First-principles data

| Compound | Case | Method | Remark | Result |
|---|---|---|---|---|
| O vacancy holding one H in amorphous In-Ga-Sn-Zn oxide (In:Ga:Sn:Zn = 2:1:1:2) | charge: +1, H–Sn bond: 1.82 Å, H–In bond: 1.94 Å, nearest O to H: 2.43 Å | r2SCAN | a learned potential made the glass; this method's wavenumbers just missed their lab check | highest H vibrational frequency in the harmonic approximation 1694 1/cm; q_Bader(H) -0.45 e |
| the aqueous cleavage of the Si-N bond of Si(OH)2F-NHSiH3 (a cluster model of silicon nitride) by acid hydrolysis with H3O⁺ | 3 further explicit waters, etchant at 1 mol/L, associative path | ωB97M-V/SMD//B3LYP-D4 | this method missed its lab check; the change with temperature is unreliable; ωB97M-V's Si-N barriers are far below those from measured etch rates | Gibbs energy of activation at 80 °C taken as the largest increase from the reactants or any preceding minimum 57.9 kJ/mol; log10 of the Eyring rate constant per bond (s⁻¹) at 80 °C and 1 M etchant 4.3; Gibbs energy of activation at 160 °C taken as the largest increase from the reactants or any preceding minimum 74.0 kJ/mol; log10 of the Eyring rate constant per bond (s⁻¹) at 160 °C and 1 M etchant 4.0 |